First-principles data

bare Cu(111) versus 4H-SiC(0001), with one H on each top Si atom, initial uptake of HfCl4 with no inhibitor, precursor at 10 Pa by transition-state theory on optB88-vdW//r²SCAN+rVV10 (no better than guessing on published processes) (remark: r2SCAN+rVV10 missed its lab check on sticking probabilities; first steps on ideal surfaces, not a film's selectivity; the limits are for a further step that takes 1 s or no time; this approach missed its lab check on selectivity) -> lower limit of log10 of the uptake rate on Cu(111) over that on H-terminated SiC (150 °C) 11.3, lower limit of log10 of the uptake rate on Cu(111) over that on H-terminated SiC (250 °C) 6.9, lower limit of log10 of the uptake rate on Cu(111) over that on H-terminated SiC (350 °C) 3.9, upper limit of log10 of the uptake rate on Cu(111) over that on H-terminated SiC (150 °C) 33.3, upper limit of log10 of the uptake rate on Cu(111) over that on H-terminated SiC (250 °C) 27.8, upper limit of log10 of the uptake rate on Cu(111) over that on H-terminated SiC (350 °C) 24.0